DFT results

Q: What does PBE give for Pb<sub>2</sub>SnSSe<sub>2</sub> (P3m1, no. 156)?
A: The lowest zone-center optical phonon frequency (negative if imaginary) is 14.07 cm^-1.

Task: estimate the MACE-MPA-0 (machine-learned potential) result for NbSi<sub>3</sub>C<sub>4</sub> (P3m1, no. 156).
Answer: lowest zone-center optical phonon frequency (negative if imaginary) 97.18 cm^-1

Q: What does PBE+D3(BJ) give for ScSbSe<sub>2</sub>Te (R3m, no. 160)?
A: The lowest zone-center optical phonon frequency (negative if imaginary) is 51.80 cm^-1.

Task: estimate the PBEsol result for TaNbAsP (Imm2, no. 44).
Answer: lowest zone-center optical phonon frequency (negative if imaginary) 158.2 cm^-1